First-principles data

- theta-Al2O3 (space group C2/m), Zr migration by the interstitial mechanism, path: the lowest for long-range travel along one line, charge +2: HSE06 hybrid DFT (remark: not checked against measurements) migration energy barrier 1.77 eV
- diffusion of the interstitial F in bulk tetragonal WSi2: r2SCAN meta-GGA (remark: this method missed its lab check) activation energy for migration 0.32 eV